According to PBE+D3(BJ), GeSiO₄ [No. 5] (remark: doubtful) has a direction-averaged hole mass mh (harmonic mean) of 3.323 m_e.

According to vdW-DF-C09, Zn₂MgS₂Se [No. 156] has a direction-averaged hole mass mh (harmonic mean) of 0.377 m_e.

At the PBEsol+D3 level, CaCdZnS3 [P3m1] shows a direction-averaged hole mass mh (harmonic mean) of 0.643 m_e.

At the DFT (PBE) level, Al3PAs2 [Cc] shows a direction-averaged hole mass mh (harmonic mean) of 0.271 m_e, a VRH shear modulus G of 42.17 GPa, an isotropic Young's modulus in the Voigt–Reuss–Hill (VRH) scheme of 105.9 GPa, a maximum phonon frequency at Γ (simulation cell) of 407.0 cm^-1 and a total energy with respect to the Imm2-ordered phase of -0.480 meV/atom.

According to PW91, BiLiTe₂ [No. 166] has a direction-averaged hole mass mh (harmonic mean) of 0.795 m_e and a C11 of 63.96 GPa.

According to DFT (PBEsol), LiNaS₂ [No. 194] has a direction-averaged hole mass mh (harmonic mean) of 0.701 m_e, a VRH shear modulus G of 9.17 GPa, an isotropic Young's modulus in the Voigt–Reuss–Hill (VRH) scheme of 25.17 GPa, a C11 of 58.63 GPa and a C12 of 27.45 GPa.

According to DFT-LDA, AlLaCaO₄ [No. 107] has a direction-averaged hole mass mh (harmonic mean) of 1.354 m_e.

According to DFT (PBE), Hf₃PbBa₂O₉ [No. 123] (remark: doubtful) has a direction-averaged hole mass mh (harmonic mean) of 1.633 m_e.

According to DFT (PBEsol), Cd3ZnTe2Se2 [Cmm2] has a direction-averaged hole mass mh (harmonic mean) of 0.102 m_e.

According to r²SCAN+rVV10, Ag₂SiO₃ [No. 63] (remark: doubtful: it relaxed to a cell whose proportions differ from the given one's by over 8%) has a direction-averaged hole mass mh (harmonic mean) of 1.211 m_e, a VRH shear modulus G of 33.81 GPa and an isotropic Young's modulus in the Voigt–Reuss–Hill (VRH) scheme of 89.93 GPa.

According to PBE+D3(BJ), ZnSnO₂ [No. 8] has a direction-averaged hole mass mh (harmonic mean) of 0.356 m_e.

According to DFT (PBEsol), Zr₂CaBaO₆ [No. 225] (remark: doubtful) has a direction-averaged hole mass mh (harmonic mean) of 1.239 m_e.

According to DFT (PBEsol), Ag3SnP7 [P21/m] (+2% biaxial strain in the (001) plane) has a direction-averaged hole mass mh (harmonic mean) of 0.590 m_e, an E_strained − E_unstrained of 7.576 meV/atom and an average in-plane stress (tensile positive) of 3.048 GPa.

According to vdW-DF-C09, ZrPtS4 [P2/m] has a direction-averaged hole mass mh (harmonic mean) of 0.503 m_e.

According to DFT (PBEsol), In₂ScYN₄ [No. 6] (biaxially strained by +1.5% in the (001) plane) has a direction-averaged hole mass mh (harmonic mean) of 0.668 m_e, an E_strained − E_unstrained of 6.610 meV/atom and an average in-plane stress (tensile positive) of 5.633 GPa.

According to DFT (PBEsol), Ga5AlAs6 [C222] has a direction-averaged hole mass mh (harmonic mean) of 0.068 m_e.

At the DFT (PBEsol) level, HgZn3S2Se2 [Pmm2] shows a direction-averaged hole mass mh (harmonic mean) of 0.204 m_e, a VRH shear modulus G of 25.46 GPa, an isotropic Young's modulus in the Voigt–Reuss–Hill (VRH) scheme of 67.82 GPa, a ν_VRH of 0.332 and a longitudinal wave speed cL in a polycrystal of 4.187 km/s.

At the DFT-LDA level, Zn₂GeSiN₄ [No. 7] shows a direction-averaged hole mass mh (harmonic mean) of 1.102 m_e.

According to DFT (PBEsol), HfGeSi₂O₈ [No. 44] (biaxially strained by -2% in the (001) plane) has a direction-averaged hole mass mh (harmonic mean) of 1.484 m_e, an E_strained − E_unstrained of 10.59 meV/atom and an average in-plane stress (tensile positive) of -8.903 GPa.

At the DFT (PBEsol) level, Pb₃SSeTe [No. 107] (remark: doubtful: the gap is so narrow that the bands may be inverted) shows a direction-averaged hole mass mh (harmonic mean) of 0.146 m_e.

At the RPBE level, 2H-SiC shows a direction-averaged hole mass mh (harmonic mean) of 0.692 m_e. Measurements on SiC (4H, P63mc) find a hole mass of 1 m_e (300 K).

According to AM05, LiCaP [P-62m] has a direction-averaged hole mass mh (harmonic mean) of 0.316 m_e, a VRH shear modulus G of 42.74 GPa, an isotropic Young's modulus in the Voigt–Reuss–Hill (VRH) scheme of 100.5 GPa, a C11 of 95.02 GPa and a C12 of 22.44 GPa.

At the DFT (PBE) level, Al₂GaScS₆ [No. 146] shows a direction-averaged hole mass mh (harmonic mean) of 0.873 m_e.

At the DFT (PBEsol) level, NbBiO₄ [No. 65] shows a direction-averaged hole mass mh (harmonic mean) of 0.355 m_e, a VRH shear modulus G of 61.13 GPa, an isotropic Young's modulus in the Voigt–Reuss–Hill (VRH) scheme of 163.1 GPa, a ν_VRH of 0.334 and a longitudinal wave speed cL in a polycrystal of 5.830 km/s.